Task: estimate the DFT (LDA) result for Mn2P in P-62m, #189 (spin-paired calculation) (remark: doubtful: the average over energy may be far from the value at the Fermi level itself, and can even change the other way).
Answer: average DOS within approximately ±0.2 eV of the Fermi level 1.059 states/eV per atom

Task: estimate the hybrid DFT (HSE06) result for ordered W0.5Mo0.5Se0.5S0.5Te in P3m1, #156 (uniaxial ε_[11-20] = +1.6%, ε⊥ = 0).
Answer: calculated Eg (direct) 1.220 eV

Q: What does DFT-PBEsol give for Li2S4ScY in C2/m, #12 (using the Li2ScBiS4 cell parameters) (remark: doubtful)?
A: The electron effective mass is 0.55 m₀.

Q: What does revTPSS give for AsMnSbV in P3m1, #156 (2 GPa)?
A: The calculated E_gap is 0.00 eV.

Task: estimate the DFT-PBEsol result for BClCu4N2 in P4/mmm, #123.
Answer: atomic volume 11.8 Å3/atom

Q: What does DFT (r2SCAN) give for ordered IrNiGe0.75Si1.25 in Pm, #6?
A: The average DOS within approximately ±0.4 eV of the Fermi level is 0.300 states/eV per atom.

Task: estimate the GW (G₀W₀@PBE) result for Cd2O4Si in I4/mmm, #139 (using the Ca2SiO4 cell parameters).
Answer: calculated E_gap 1.77 eV

Q: What does DFT (LDA) give for MoO2 in Fm-3m, #225?
A: The net spin moment is 0.66 μB/atom.